We ran r²SCAN ΔSCF on an In atom (with a share of the trapped electrons; neighbours O at 2.09, 2.14, 2.15 and 2.44 Å; nearest metal In at 2.86 Å; 2.17 Å from the defect) at an O vacancy (charge 0; the missing O was bonded to 2 In and 1 Ga; nearest metals In at 1.0 Å, In at 2.2 Å, Ga at 2.9 Å, Ga at 3.4 Å and Zn at 3.7 Å) in a-InGaZnO₄ obtained at a quenching rate of 270 K ps⁻¹ (remark: not checked against measurements; a learned potential made the glass; the structure isn't a minimum in HSE06) and found that its In 3d core-level binding energy shift relative to the In average in the defect-free film is -0.53 eV. We ran r²SCAN+rVV10 on the band of the bend of OH bonded to Hf (2 modes per cell) at the reacting site after the step Hf-O-H* + SiH3(NiPr2) → Hf-O-SiH3* + HNiPr2 (earlier: HfCl4 binds at O-H and loses Cl as HCl, then H2O replaces the grafted group's Cl with OH, releasing HCl (three times)) on α-cristobalite SiO₂(101) surface with 4.9 single silanol groups per nm² (1.6 nm² cell) (remark: the product may have lower forms; less sure, as it couples to atoms that were held) and found that its band composition (share of the assigned motion) is 63 %. When the reaction BuCN → C5H8N* + H* (by C-H scission; BuCN = pentanenitrile) on clean (110) surface of molybdenum (1.12 nm² cell, gas at 10 Pa) is calculated with transition-state theory on optB88-vdW//r²SCAN+rVV10 (remark: r2SCAN+rVV10 missed its lab check on sticking probabilities; assumes that the H is carried off), the log10 of the net turnover frequency in s⁻¹ at 150 °C, neglecting competing reactions is 3.7, the log10 of the net turnover frequency in s⁻¹ at 250 °C, neglecting competing reactions is 4.4, the log10 of the net turnover frequency in s⁻¹ at 350 °C, neglecting competing reactions is 4.4 and the log10 of the net turnover frequency in s⁻¹ at 450 °C, neglecting competing reactions is 4.3. We ran RPBE//rev-vdW-DF2 on the reaction CH2C(C)C(C)CO* → CH2C(C)CC* + CO* on Ru(0001) (remark: not checked against measurements) and found that its reaction energy for separately adsorbed reactants and products is -0.62 eV.